According to rev-vdW-DF2+SOC, ZrTa2Fe3 (space group P4/mmm) (+1.2% biaxial strain in the (001) plane) has an average DOS within approximately ±0.2 eV of the Fermi level of 0.814 states/eV per atom, a largest atomic spin magnetic moment of 0.854 μB and a max. abs. orbital moment on a single atom of 0.031 μB.
At the PBEsol level, ZrTa₃Ge₂ (space group Fmm2, No. 42) shows an average DOS within approximately ±0.2 eV of the Fermi level of 0.569 states/eV per atom.
According to PBEsol, Ta₂TiMoSi₄ (space group Pmm2, No. 25) (uniaxially strained by +1% along [010]) has an average DOS within approximately ±0.2 eV of the Fermi level of 0.441 states/eV per atom, an E(ε) − E(0) of 0.876 meV atom⁻¹ and a uniaxial stress (tension positive) of 2.087 GPa.
At the HSE06 level, Zr3Ge (space group Pm-3n) shows an average DOS within approximately ±0.2 eV of the Fermi level of 0.873 states/eV per atom.
At the LDA level, Sc₂SeTe₂ (space group R-3m, No. 166) (biaxially strained by +2.4% in the (0001) plane) shows an average DOS within approximately ±0.2 eV of the Fermi level of 0.091 states/eV per atom, an E(ε) − E(0) of 8.185 meV atom⁻¹ and an average in-plane stress (σxx + σyy)/2 (tensile > 0) of 2.211 GPa.
According to r2SCAN, HfNbCSi (space group P-3m1, No. 164) has an average DOS within approximately ±0.2 eV of the Fermi level of 0.371 states/eV per atom.
According to r²SCAN+D3(BJ), Nb₅Te₂ (space group I4/mmm, No. 139) ((001) plane strained biaxially by +2%, remaining dimensions unchanged) has an average DOS within approximately ±0.2 eV of the Fermi level of 0.811 states/eV per atom and an average in-plane stress (σxx + σyy)/2 (tensile > 0) of 5.379 GPa.
At the r2SCAN level, Zr₂MnCd (space group P4/mmm, No. 123) (at 7.5 GPa) shows an average DOS within approximately ±0.2 eV of the Fermi level of 0.802 states/eV per atom and a Fermi velocity averaged over the Fermi surface of 3.154 10⁵ m/s.
At the SCAN+rVV10 level, Sc5IrIn4 (space group P4/mmm) shows an average DOS within approximately ±0.2 eV of the Fermi level of 0.777 states/eV per atom.
At the r2SCAN level, SrRh₄P₃ (space group P4/mmm, No. 123) shows an average DOS within approximately ±0.2 eV of the Fermi level of 0.325 states/eV per atom.
According to OFR2, FeCo₃Zn₄ (space group P4/mmm, No. 123) (cell parameters taken from FeCo₃Al₄) has an average DOS within approximately ±0.2 eV of the Fermi level of 1.000 states/eV per atom, a spin polarization near EF of -69.30 % and a largest atomic spin magnetic moment of 2.391 μB.
According to r²SCAN+D3(BJ), Na₂Ga₂S₃Se (space group R3m, No. 160) has an average DOS within approximately ±0.2 eV of the Fermi level of 0.689 states/eV per atom.
At the PBEsol level, chromium(III) hydride (space group Pm-3m, No. 221) shows an average DOS within approximately ±0.2 eV of the Fermi level of 0.393 states/eV per atom, a Fermi velocity averaged over the Fermi surface of 4.049 10⁵ m/s, a spin polarization near EF of 35.35 % and a largest atomic spin magnetic moment of 1.581 μB.
At the r2SCAN level, Ta2Ru4NiIr (space group P4/mmm) shows an average DOS within approximately ±0.2 eV of the Fermi level of 0.942 states/eV per atom.
At the r2SCAN level, Fe₂PdAl₂B₂ (space group Cmmm, No. 65) (biaxially strained by -2.4% in the (001) plane) shows an average DOS within approximately ±0.2 eV of the Fermi level of 0.292 states/eV per atom, a spin polarization near EF of 11.60 % and a largest atomic spin magnetic moment of 1.534 μB.
According to AM05, Ba₂Sr₂Zn (space group I4/mmm, No. 139) (uniaxially strained by +2.25% along [100]) has an average DOS within approximately ±0.2 eV of the Fermi level of 0.948 states/eV per atom, an E(ε) − E(0) of 1.056 meV atom⁻¹ and a uniaxial stress (tension positive) of 0.475 GPa.